AgCoH6K2 in P-3m1, neutral H vacancy defect, 30-atom cell
functional: MS-PBEl
net magnetic moment of the simulation cell (spin only): 1 μ_B
max. atomic spin moment ms: 0.704 μ_B

Sr2ZnO2I2, N substituting for O in a sheet, 1 in 8
functional: r2SCAN
remark: doubtful: the moment doesn't fit the electron count, so bands are partly filled on this k-mesh
net magnetic moment of the simulation cell (spin only): 0.778 μ_B
max. atomic spin moment ms: 0.542 μ_B

thallium arsenic selenide in R3m, neutral As vacancy defect, 28-atom cell
functional: PBEsol
remark: doubtful
net magnetic moment of the simulation cell (spin only): 0.303 μ_B
max. atomic spin moment ms: 0.039 μ_B

Mo3S2Se6W in Pmm2, Fe-for-Mo substitution (site 2 of 3), 1 in 6
functional: HSE06
net magnetic moment of the simulation cell (spin only): 2 μ_B
max. atomic spin moment ms: 3.110 μ_B

scandium oxide bromide, neutral Sc-on-Br antisite defect in a sheet, 24-atom cell
functional: TASK
net magnetic moment of the simulation cell (spin only): 2 μ_B
max. atomic spin moment ms: 0.955 μ_B

Al4AsGa4P7 in P1, neutral H interstitial, 32-atom cell
functional: N12
remark: doubtful
net magnetic moment of the simulation cell (spin only): 0.070 μ_B
max. atomic spin moment ms: 0.009 μ_B

Ga3O14SbSi2Sr3 in P321, Pb-for-Ga substitution, 1 in 6
functional: r2SCAN+rVV10
net magnetic moment of the simulation cell (spin only): 1 μ_B
max. atomic spin moment ms: 0.193 μ_B

rhombohedral LaAlO3 in R-3c, As substituting for O, 1 in 24
functional: AM05
net magnetic moment of the simulation cell (spin only): 1 μ_B
max. atomic spin moment ms: 0.295 μ_B

As7Ga2In5 in R3m, neutral Ga vacancy defect (site 2 of 2), 42-atom cell
functional: r2SCAN+D3(BJ)-ATM
remark: doubtful: the moment doesn't fit the electron count, so bands are partly filled on this k-mesh
net magnetic moment of the simulation cell (spin only): 1.222 μ_B
max. atomic spin moment ms: 0.246 μ_B

zinc-blende BeS in F-43m, Co substituting for Be, 1 in 27
functional: PBEsol
net magnetic moment of the simulation cell (spin only): 3 μ_B
max. atomic spin moment ms: 2.104 μ_B

Mg2S4SeZn3 in Cm, neutral Zn vacancy defect (next to 4 S), 30-atom cell
functional: WC
remark: doubtful: the moment doesn't fit the electron count, so bands are partly filled on this k-mesh
net magnetic moment of the simulation cell (spin only): 1.631 μ_B
max. atomic spin moment ms: 0.356 μ_B

FeLiO3 in P1, Mn-for-Fe substitution (site 2 of 2), 1 in 6
functional: PBEsol
remark: not the ground state
net magnetic moment of the simulation cell (spin only): 17 μ_B
max. atomic spin moment ms: 2.146 μ_B

Cd2SSe in Pm, Cu-for-Cd substitution (site 1 of 6), 1 in 12
functional: r2SCAN
remark: doubtful: the moment doesn't fit the electron count, so bands are partly filled on this k-mesh
net magnetic moment of the simulation cell (spin only): 0.827 μ_B
max. atomic spin moment ms: 0.292 μ_B

ilmenite-type ZnGeO3 in R-3, Mn substituting for Ge, 1 in 8
functional: PBEsol
net magnetic moment of the simulation cell (spin only): 3 μ_B
max. atomic spin moment ms: 2.493 μ_B

Al2Ga2NP3 in P3m1, C-for-P substitution (next to 1 Al and 3 Ga), 16.7% C
functional: SCAN+rVV10
remark: doubtful
net magnetic moment of the simulation cell (spin only): 0.152 μ_B
max. atomic spin moment ms: 0.033 μ_B

Ba4P2S in I4_1/amd, neutral F interstitial, 28-atom cell
functional: PBEsol
net magnetic moment of the simulation cell (spin only): 0.934 μ_B

cubic Laves phase YbFe2 in Fd-3m, neutral Yb vacancy, 24-atom cell
functional: PBEsol+SOC
remark: 4f moments left out
net magnetic moment of the simulation cell (spin only): 35.6 μ_B
max. atomic spin moment ms: 2.322 μ_B
maximum absolute site-resolved orbital moment m_orb: 0.057 μ_B

lithium manganese borate in P-6, neutral O vacancy defect (site 1 of 3), 36-atom cell
functional: r2SCAN
remark: not the ground state
net magnetic moment of the simulation cell (spin only): 30 μ_B
max. atomic spin moment ms: 4.293 μ_B

As2BaO8Zr in C2/m, Sn-for-As substitution, 1 in 8
functional: r2SCAN
net magnetic moment of the simulation cell (spin only): 1 μ_B
max. atomic spin moment ms: 0.770 μ_B

Al2O3 in Pbcn, V substituting for Al, 6.25% V
functional: TASK
net magnetic moment of the simulation cell (spin only): 1.995 μ_B
max. atomic spin moment ms: 1.956 μ_B

GeMgNb2O8 in Cm, neutral Nb vacancy defect (site 1 of 2), 36-atom cell
functional: PBEsol
remark: doubtful
net magnetic moment of the simulation cell (spin only): 5 μ_B
max. atomic spin moment ms: 1.053 μ_B

TiGeO4 in I41md, neutral Ge vacancy, 48-atom cell
functional: r2SCAN+D3(BJ)
remark: doubtful: the moment doesn't fit the electron count, so bands are partly filled on this k-mesh
net magnetic moment of the simulation cell (spin only): 3.046 μ_B
max. atomic spin moment ms: 0.775 μ_B

AuIN2Sr4 in R-3m, neutral Sr vacancy defect (site 2 of 2), 32-atom cell
functional: r2SCAN+D3(BJ)
net magnetic moment of the simulation cell (spin only): 2 μ_B
max. atomic spin moment ms: 0.630 μ_B

alpha-PbO in P4/nmm, Ag substituting for Pb, 12.5% Ag
functional: r2SCAN+D3(BJ)
net magnetic moment of the simulation cell (spin only): 1 μ_B
max. atomic spin moment ms: 0.403 μ_B